Simulation summary

Compound	Symmetry	System	Theory	Remark	Result	experiment
TlCuSe	P4/nmm	-	TM	doubtful: it includes the strain energy of another functional's geometry	formation energy -0.21 eV per atom	formation enthalpy -0.278 eV/atom (298 K, EMF)
MgAl5	P-6m2	-	DFT (r2SCAN)	-	resistivity from phonons at 300 K (in the basal plane) 4.526 μΩ cm; resistivity from phonons at 300 K (along c) 4.393 μΩ cm; electron-phonon coupling constant λ 0.419; electrons' mean free path at 300 K 17.64 nm	-
Ca3AlN3	P4/mmm	-1% uniaxial strain along [001]	hybrid DFT (HSE06)	-	volume 16.2 Å³ per atom	-
Lu2Si2Se7	C2/m	-	DFT (r2SCAN)	-	mean electron effective mass 0.31 electron masses	-
V4TiO8	C2/m	on the lattice of Al4TiO8	DFT-PBEsol	-	net magnetic moment 0.61 μB per atom	-
YPdP	P63/mmc	+3% biaxial strain in the (0001) plane, other dimensions held	DFT (r2SCAN)	-	lowest optical phonon at the zone centre (negative if imaginary) 55.37 cm⁻¹	-
CuPtAl2	Pmmm	-	hybrid DFT (HSE06)	-	formation energy -0.68 eV per atom	-
YGaH6	R-3m	-1% biaxial strain in the (0001) plane	DFT (r2SCAN)	-	lattice constant a 4.247 Å; lattice constant c 12.93 Å; density 4.064 g/cm³; mean distance to the nearest neighbour 1.793 Å; shortest distance from Ga to its first shell of neighbours 1.709 Å; longest distance from Ga to its first shell of neighbours 1.709 Å	-
CsVN2	Fd-3m	-	DFT (r2SCAN)	doubtful	static dielectric constant 55.1	-
WNbSiN	Pmm2	-	DFT (r2SCAN)	-	density of states within about 0.2 eV of the Fermi level 0.353 states/eV per atom; mean Fermi velocity 5.066 10⁵ m/s; Drude plasma energy (mean over directions) 4.619 eV; resistivity times mean free path, ρλ (mean over directions) 15.08 10⁻¹⁶ Ω m²	-
tetragonal perovskite PbTiO3	-	-	hybrid DFT (HSE06)	-	calculated smallest direct gap 3.994 eV	-
RhAsSe	P213	-	DFT-PBEsol	-	calculated band gap 0.90 eV	-
TaV5C3	R3	-	DFT-PBEsol	without LO-TO splitting	highest zone-center phonon frequency 737 cm⁻¹	-
Sn2Ge3SiN8	R3m	-	mBJ	-	mean electron effective mass 0.24 electron masses	-
Si2TeS3	C2	-	DFT-PBEsol	-	mean electron effective mass 0.47 electron masses	-
VCl2	C2/m	-	r²SCAN+D3(BJ)-ATM	-	largest spin moment on one atom 2.565 μB	-